| Compound | Space group | Case | expt. | Method | Remark | Result |
|---|---|---|---|---|---|---|
| β-LiGaO₂ | - | under biaxial strain of -1% in the (010) plane | - | GGA-PBE | - | directional harmonic mean hole mass ⟨1/m_h*⟩⁻¹ 1.141 m₀; elastic strain energy 1.271 meV atom⁻¹; average in-plane stress (σ_xx + σ_yy)/2 (tensile > 0) -1.573 GPa |
| HfO2 | Pca21 | - | HfO2 (phase not stated): formation enthalpy -1113 kJ/mol (298 K) | LAK | doubtful: it includes the strain energy of another functional's geometry | formation energy from the elements -3.9 eV/atom |
| CuPt-ordered In2AsSb | R3m | +1.2% shear strain between [1-100] and [11-20] | - | GGA-PBE | - | mean nearest-neighbour distance 2.728 Å; shortest Sb–neighbor distance in the first coordination shell 2.819 Å; maximum distance from Sb to its first-shell neighbors 2.872 Å |
| cubic Cs₂TlLaCl₆ | Fm3̄m, cubic | - | - | PET-MAD-S 1.6 (machine-learned potential) | - | formation energy from the elements -2.3 eV/atom |
| monoclinic Be₂ZnCdO₄ | Pm, monoclinic | -0.5% [100] uniaxial strain | - | GGA-PBEsol | - | unit-cell parameter a 4.686 Å; b 2.934 Å; cell length c 5.669 Å; density 5.537 g/cm³; mean nearest-neighbour distance 1.746 Å; shortest Be–neighbor distance in the first coordination shell 1.572 Å |
| tetragonal Pr₂CuS₄ | I4/mmm, tetragonal | under 2 GPa pressure | - | GGA-PBEsol | - | unit-cell parameter a 4.317 Å; cell length c 14.80 Å; density 5.702 g/cm³; mean nearest-neighbour distance 2.470 Å; shortest Pr–neighbor distance in the first coordination shell 2.718 Å; maximum distance from Pr to its first-shell neighbors 3.131 Å |
| monoclinic ordered Ge₂.₅Sn₀.₅N₄ | Pm, monoclinic | - | - | GGA-PBE | without LO-TO splitting | highest phonon wavenumber at q = 0 (without LO–TO splitting) 894 cm⁻¹ |
| tetragonal BaZnVO₄ | I4mm, tetragonal | under 5 GPa pressure | - | LDA | - | calculated energy band gap 0.0 eV |